Computed values

[revTPSS] rock-salt AgF (space group Fm-3m): zone-center transverse-optic mode frequency ωTO = 195 1/cm [expt.: zone-centre TO phonon 176 cm⁻¹ (low temperature)]
[HSE06+D3] sulvanite Cu3VS4 (remark: the highest polar mode's): zone-center transverse-optic mode frequency ωTO = 467 1/cm
[revPBE+D3] wulfenite (PbMoO4) (space group I41/a) (remark: D3 may have made this false; the highest polar mode's): zone-center transverse-optic mode frequency ωTO = 752 1/cm
[PBE+D3] rock-salt NaF (space group Fm-3m): zone-center transverse-optic mode frequency ωTO = 250 1/cm [expt.: zone-centre TO phonon 244 cm⁻¹ (cubic)]
[PBEsol] bismuthinite (bismuth sulfide) (space group Pnma) (remark: the highest polar mode's): zone-center transverse-optic mode frequency ωTO = 289 1/cm
[rVV10] rock-salt lead selenide: zone-center transverse-optic mode frequency ωTO = 41.5 1/cm [expt.: zone-centre TO phonon 44 cm⁻¹ (NaCl type, 77 K)]
[r2SCAN+rVV10] lithium trivanadate (space group P2_1/m) (remark: the highest polar mode's): zone-center transverse-optic mode frequency ωTO = 1051 1/cm
[HSE06] zinc-blende mercury selenide (space group F-43m): zone-center transverse-optic mode frequency ωTO = 119 1/cm [expt.: zone-centre TO phonon 130 cm⁻¹]
[r2SCAN+rVV10] pyrochlore yttrium dititanate (remark: the highest polar mode's): zone-center transverse-optic mode frequency ωTO = 548 1/cm
[B3LYP] orthorhombic yttrium orthoferrite (remark: the highest polar mode's): zone-center transverse-optic mode frequency ωTO = 539 1/cm
[r2SCAN+rVV10] potassium lead chloride (space group P2_1/c) (remark: it relaxed far from the starting structure; the highest polar mode's): zone-center transverse-optic mode frequency ωTO = 220 1/cm
[revPBE+D3] rock-salt barium oxide: zone-center transverse-optic mode frequency ωTO = 87.5 1/cm [expt.: zone-centre TO phonon 132 cm⁻¹ (cubic)]
[vdW-DF2] potassium chloride: zone-center transverse-optic mode frequency ωTO = 147 1/cm [expt.: zone-centre TO phonon 143 cm⁻¹ (300 K, absorption spectra)]
[PBE+D3] potassium sulfate (space group Pnma) (remark: the highest polar mode's): zone-center transverse-optic mode frequency ωTO = 1119 1/cm
[optB86b-vdW] Mg2Si (space group Fm-3m): zone-center transverse-optic mode frequency ωTO = 277 1/cm [expt.: zone-centre TO phonon 267 cm⁻¹ (fluorite, infrared-active F1u mode)]
[LDA] rock-salt lead telluride: zone-center transverse-optic mode frequency ωTO = 47.0 1/cm [expt.: zone-centre TO phonon 31 cm⁻¹ (NaCl structure)]
[PBE+D3] xenotime holmium phosphate (remark: the highest polar mode's): zone-center transverse-optic mode frequency ωTO = 1029 1/cm
[LAK] 3C-aluminum nitride: zone-center transverse-optic mode frequency ωTO = 667 1/cm [expt.: zone-centre TO phonon 655 cm⁻¹ (zincblende)]
[HSEsol] alpha-sodium thiophosphate (remark: the highest polar mode's): zone-center transverse-optic mode frequency ωTO = 583 1/cm
[HSEsol] magnesium oxide: zone-center transverse-optic mode frequency ωTO = 409 1/cm [expt.: zone-centre TO phonon 396 cm⁻¹ (cubic)]
[RPBE] alpha-tin (space group Fd-3m): zone-center transverse-optic mode frequency ωTO = 167 1/cm, zone-center LO phonon frequency = 167 1/cm [expt.: zone-centre TO phonon 6 THz, or 200 cm⁻¹ (α, 90 K, inelastic neutron scattering), zone-centre LO phonon 200 cm⁻¹ (298 K, semiconducting form)]
[PBEsol] xenotime terbium phosphate (remark: the highest polar mode's): zone-center transverse-optic mode frequency ωTO = 1034 1/cm
[HSE06+D3] fluorite-type lead fluoride: zone-center transverse-optic mode frequency ωTO = 104 1/cm [expt.: zone-centre TO phonon 102 cm⁻¹ (fluorite, 298 K)]
[RPBE] cubic spinel zinc gallate (remark: the highest polar mode's): zone-center transverse-optic mode frequency ωTO = 498 1/cm
[r2SCAN+D4] zinc-blende GaSb (space group F-43m): zone-center transverse-optic mode frequency ωTO = 227 1/cm [expt.: zone-centre TO phonon 224 cm⁻¹ (Raman)]
[PET-OMat, harmonic, on a structure that the potential relaxed and DFT didn't] rock-salt CaO (space group Fm-3m): zone-center transverse-optic mode frequency ωTO = 256 1/cm [expt.: zone-centre TO phonon 295 cm⁻¹]
[LDA] rock-salt strontium sulfide: zone-center transverse-optic mode frequency ωTO = 193 1/cm [expt.: zone-centre TO phonon 185 cm⁻¹]
[RPBE] CdO (space group Fm-3m): zone-center transverse-optic mode frequency ωTO = 207 1/cm [expt.: zone-centre TO phonon 262 cm⁻¹]
[BLYP] layered LiCoO2 (space group R-3m) (remark: the highest polar mode's): zone-center transverse-optic mode frequency ωTO = 521 1/cm
[revPBE+D3] fluorite ceria: zone-center transverse-optic mode frequency ωTO = 266 1/cm [expt.: zone-centre TO phonon 283 cm⁻¹ (fluorite, ceramic, F1u mode, IR reflectivity fit)]
[r2SCAN+rVV10] CuCrO2 (space group R-3m) (remark: the highest polar mode's): zone-center transverse-optic mode frequency ωTO = 698 1/cm
[LDA] cubic potassium tantalate (remark: the highest polar mode's): zone-center transverse-optic mode frequency ωTO = 553 1/cm